Simulation summary

Calculations on Nb3VO8 (space group Cmmm) (-3% uniaxial strain along [010], other dimensions held) with GGA-PBEsol (remark: not the ground state) yield a theoretical energy gap of 0.00 eV.
With r²SCAN, we obtain for SiGe3O8 (space group C2) (-2% uniaxial strain along [010]) a lattice constant a of 7.083 Å, a cell parameter along the b axis of 6.902 Å, a c of 7.041 Å, a mass density of 3.608 g cm⁻³, a mean distance to the closest neighbouring atom of 1.694 Å and a min. O–1NN distance of 1.621 Å.
Calculations on Pt2S2SeTe (space group P3m1) with PBE+D3(BJ) yield a DOS within ~0.4 eV of EF of 0.562 states/eV per atom.
Calculations on a nanosheet of PtSe2 (+1% uniaxial strain in its plane, at right angles to a shortest lattice vector) with PBEsol+SOC yield an energy relative to the unstrained structure of 0.820 meV atom⁻¹ and a uniaxial stress (tension positive) of 0.686 N/m.